DFT results

With r²SCAN+U, we obtain for Ni2V2O7 (P21/c) a distance to the next valence band of its spin of 0.00 eV.

Calculations on NpFeRbN3 (P-1, No. 2) with DFT-r2SCAN yield a distance to the next valence band of its spin of 0.15 eV.